When an In atom (bonded to 6 O; to 7 O without the defect; 3.69 Å from the defect) at interstitial H (charge -1; as a hydroxyl; nearest metals Zn at 2.6 Å, In at 2.8 Å, Ga at 2.8 Å, In at 2.8 Å and Zn at 2.9 Å) in a-In–Ga–Zn–O with cation ratio In:Ga:Zn = 3:1:2 is calculated with LAK on r2SCAN geometries (remark: such values missed their lab check, which had only other elements; a learned potential made the glass; it may ionize in a larger cell; metals trap two of the electrons, and in HSE06 such forms are almost never as stable as charge +1), the quadrupole coupling C_Q of ¹¹⁵In is -137 MHz.

We ran LAK on r2SCAN geometries on an In atom (bonded to 5 O; 3.68 Å from the defect) at an O vacancy (charge 0; the missing O was bonded to 3 In and 1 Zn; nearest metals In at 2.0 Å, In at 2.1 Å, In at 2.5 Å, Zn at 2.8 Å and In at 3.0 Å) in In-Zn-O in the amorphous phase (In:Zn at. ratio 2:1) (remark: such values missed their lab check, which had only other elements; a learned potential made the glass; it may ionize in a larger cell) and found that its quadrupole coupling C_Q of ¹¹⁵In is 190 MHz.

When an In atom (with a share of the trapped electrons; neighbours O at 2.06, 2.12, 2.18 and 2.38 Å; nearest metal In at 2.71 Å; 3.91 Å from the defect) at interstitial H (charge -1; as a hydroxyl; nearest metals In at 2.4 Å, Ga at 2.6 Å, In at 2.6 Å, In at 2.7 Å and In at 2.8 Å) in In-Ga-O in the amorphous phase (In:Ga at. ratio 3:1) is calculated with LAK on r2SCAN geometries (remark: such values missed their lab check, which had only other elements; a learned potential made the glass; it may ionize in a larger cell; metals trap two of the electrons, and in HSE06 such forms are almost never as stable as charge +1), the quadrupole coupling C_Q of ¹¹⁵In is -274 MHz and the field-gradient asymmetry η is 0.34.

We ran r2SCAN on an In atom (bonded to 6 O; 3.48 Å from the defect) at an O vacancy holding two H (charge 0; as two H on metals; the missing O was bonded to 4 In; nearest metals In at 2.1 Å, In at 2.2 Å, In at 2.4 Å, In at 2.9 Å and In at 3.9 Å) in In2O3 (amorphous) (remark: such values missed their lab check, which had only other elements; a learned potential made the glass) and found that its quadrupole coupling C_Q of ¹¹⁵In is 129 MHz and its field-gradient asymmetry η is 0.58.

We ran r2SCAN on an In atom (bonded to 5 O and 1 H; to 6 O without the defect; 1.82 Å from the defect) at interstitial H (charge -1; as H on metal; nearest metals Zn at 1.7 Å, In at 1.8 Å, Zn at 2.7 Å, Zn at 2.8 Å and Zn at 3.0 Å) in a-In–Ga–Zn–O with cation ratio In:Ga:Zn = 2:1:3 (remark: such values missed their lab check, which had only other elements; a learned potential made the glass; usually not the lowest form at this charge; includes a lasting rearrangement of the glass; the sign means little, as η is near 1) and found that its quadrupole coupling C_Q of ¹¹⁵In is -215 MHz and its field-gradient asymmetry η is 0.90.

When an In atom (bonded to 6 O; 3.82 Å from the defect) (the higher in coupling of 2 such) at an O vacancy (charge 0; the missing O was bonded to 3 In; nearest metals In at 2.3 Å, In at 2.3 Å, In at 2.4 Å, In at 2.8 Å and In at 3.2 Å) in In-Zn-O in the amorphous phase (In:Zn at. ratio 5:1) is calculated with r2SCAN (remark: such values missed their lab check, which had only other elements; a learned potential made the glass; the sign means little, as η is near 1), the quadrupole coupling C_Q of ¹¹⁵In is -166 MHz and the field-gradient asymmetry η is 0.95.

We ran r2SCAN with semicore states on an In atom (bonded to 5 O at 2.02 to 2.17 Å) in amorphous In-Ga-Zn oxide (In:Ga:Zn = 10:1:1) (defect-free, quenched sample 5) (remark: such values missed their lab check, which had only other elements; a learned potential made the glass) and found that its quadrupole coupling C_Q of ¹¹⁵In is -261 MHz.

We ran LAK on r2SCAN geometries on an In atom (bonded to 6 O; to 5 O without the defect; 2.85 Å from the defect) at interstitial H (charge -1; as a hydroxyl; nearest metals Ga at 2.5 Å, Ga at 2.6 Å, In at 2.8 Å, In at 3.0 Å and In at 3.1 Å) in In-Ga-O in the amorphous phase (In:Ga at. ratio 1:2) (remark: such values missed their lab check, which had only other elements; a learned potential made the glass; metals trap two of the electrons, and in HSE06 such forms are almost never as stable as charge +1; includes a lasting rearrangement of the glass) and found that its quadrupole coupling C_Q of ¹¹⁵In is 191 MHz.

We ran HSE06 on r2SCAN geometries on an In atom (bonded to 5 O and 1 H; to 6 O without the defect; 2.25 Å from the defect) at an O vacancy with one H 3.4 Å away (charge -1; as H on metal; the missing O was bonded to 3 In and 1 Ga; the metals nearest to the vacant site are Ga at 1.5 Å, Zn at 1.9 Å, Ga at 2.2 Å, Zn at 3.2 Å and Ga at 3.3 Å) in amorphous InGaZnO4 (remark: such values missed their lab check, which had only other elements; a learned potential made the glass; metals trap two of the electrons, and in HSE06 such forms are almost never as stable as charge +1) and found that its quadrupole coupling C_Q of ¹¹⁵In is 90 MHz.

When an In atom (bonded to 6 O; to 5 O without the defect; 3.72 Å from the defect) at an O vacancy (charge +2; the missing O was bonded to 4 Zn; nearest metals Zn at 2.5 Å, Zn at 2.6 Å, Zn at 2.6 Å, Zn at 2.9 Å and Zn at 3.0 Å) in amorphous In-Ga-Zn oxide (In:Ga:Zn = 5:1:6) is calculated with r2SCAN (remark: such values missed their lab check, which had only other elements; a learned potential made the glass), the quadrupole coupling C_Q of ¹¹⁵In is 280 MHz and the field-gradient asymmetry η is 0.55.

When an In atom (bonded to 6 O; 3.98 Å from the defect) at an O vacancy with one H 4.2 Å away (charge -1; as H on metal; the missing O was bonded to 2 In and 2 Ga; the metals nearest to the vacant site are In at 1.6 Å, Zn at 1.8 Å, Ga at 1.9 Å, Ga at 3.1 Å and Ga at 3.6 Å) in a-In–Ga–Zn–O with cation ratio In:Ga:Zn = 2:3:1 is calculated with r2SCAN (remark: such values missed their lab check, which had only other elements; a learned potential made the glass; it may ionize in a larger cell; metals trap two of the electrons, and in HSE06 such forms are almost never as stable as charge +1), the quadrupole coupling C_Q of ¹¹⁵In is -243 MHz and the field-gradient asymmetry η is 0.66.

When an In atom (bonded to 5 O at 2.06 to 2.17 Å) in In-Zn-O in the amorphous phase (In:Zn at. ratio 1:1) (quenched structure 5, no defects) is calculated with r2SCAN with semicore states (remark: such values missed their lab check, which had only other elements; a learned potential made the glass), the quadrupole coupling C_Q of ¹¹⁵In is -81 MHz.

When an In atom (bonded to 6 O; 3.89 Å from the defect) at an O vacancy with one H 4.3 Å away (charge -1; as H on metal; the missing O was bonded to 2 In and 1 Ga; the metals nearest to the vacant site are In at 1.8 Å, In at 2.0 Å, In at 2.2 Å, In at 2.3 Å and In at 3.8 Å) in In-Ga-O in the amorphous phase (In:Ga at. ratio 2:1) is calculated with LAK on r2SCAN geometries (remark: such values missed their lab check, which had only other elements; a learned potential made the glass; it may ionize in a larger cell; metals trap two of the electrons, and in HSE06 such forms are almost never as stable as charge +1), the quadrupole coupling C_Q of ¹¹⁵In is -174 MHz.

We ran r2SCAN with semicore states on an In atom (bonded to 6 O at 2.07 to 2.32 Å) in amorphous In-Ga-Zn oxide (In:Ga:Zn = 3:1:1) (defect-free, quenched sample 7) (remark: such values missed their lab check, which had only other elements; a learned potential made the glass) and found that its quadrupole coupling C_Q of ¹¹⁵In is -215 MHz.

We ran r2SCAN on an In atom (bonded to 5 O; 3.72 Å from the defect) at an O vacancy (charge 0; the missing O was bonded to 1 In and 2 Ga; nearest metals Ga at 1.5 Å, In at 1.9 Å, Ga at 2.2 Å, Ga at 3.4 Å and Ga at 3.5 Å) in a-In–Ga–Zn–O with cation ratio In:Ga:Zn = 3:2:1 (remark: such values missed their lab check, which had only other elements; a learned potential made the glass) and found that its quadrupole coupling C_Q of ¹¹⁵In is 239 MHz and its field-gradient asymmetry η is 0.28.

When an In atom (bonded to 5 O; 3.26 Å from the defect) at an O vacancy (charge +2; the missing O was bonded to 2 Ga and 1 Zn; nearest metals Ga at 1.8 Å, Zn at 1.9 Å, Ga at 2.7 Å, In at 3.1 Å and Zn at 3.1 Å) in a-In–Ga–Zn–O with cation ratio In:Ga:Zn = 1:3:6 is calculated with LAK on r2SCAN geometries (remark: such values missed their lab check, which had only other elements; a learned potential made the glass), the quadrupole coupling C_Q of ¹¹⁵In is -168 MHz.